| compound | space group | system | method | remark | result |
|---|---|---|---|---|---|
| Cd2SSe | Cm | Cm order with 44% unlike pairs | r2SCAN | - | E_form -0.8 eV/atom |
| Nb3Ru3SnGeSi2 | Pm | - | rev-vdW-DF2 | - | E_form -0.2 eV/atom |
| orthorhombic ordered Sn0.5Si0.5O2 | Cmmm | (010) in-plane biaxial strain of +2.4% | RPBE | without LO-TO splitting | highest Γ-point phonon frequency 746 cm-1 |
| orthorhombic WMo2N3 | Cmc2_1 | at 2.5 GPa | optB88-vdW | - | near-Fermi-level density of states (DOS, window half-width ≈ 0.4 eV) 0.470 states/eV per atom |